hydroxyl-covered β-Ga2O3(010) slab with 5.8 terminal and 5.8 bridging OH per nm² of surface, C atom (in C5H5Mg; bonded to H, 2 C and Mg; one of 5 alike) of the adsorbed product of the step O-H* + MgCp2 → O-Mg(C5H5)* + CpH, adsorbed at a surface density of 0.73 × 10¹⁴ per cm²; r²SCAN ΔSCF on r²SCAN+rVV10 geometries (remark: not checked against measurements; the product may have lower forms); ΔBE(C 1s) vs. C bonded to H, 2 C and Mg in MgCp2(g): -1.14 eV; initial-state contribution to the C 1s core-level shift relative to C bonded to H, 2 C and Mg in gaseous MgCp2: -0.25 eV; core-hole screening (final-state) term of the C 1s shift relative to C bonded to H, 2 C and Mg in gaseous bis(cyclopentadienyl)magnesium: -0.89 eV
(111) surface of iridium with 25% of its fcc hollows occupied by oxygen in a 2×2 superstructure, C atom (bonded to 2 H and 2 C; one of 5 alike) of intact adsorbed (1,5-cyclooctadiene)(ethylcyclopentadienyl)iridium, adsorbed at a surface density of 0.98 × 10¹⁴ per cm²; PBEsol ΔSCF on r²SCAN+rVV10 geometries (remark: not checked against measurements; the hole is probably overscreened in this small cell; a charge-transfer final state, so the main line may lie higher); core-level C 1s binding-energy shift (relative to C bonded to 2 H and 2 C in gaseous Ir(EtCp)(cod), a mean over 5 such atoms, after adding the adsorbate-free surface's work function): 1.07 eV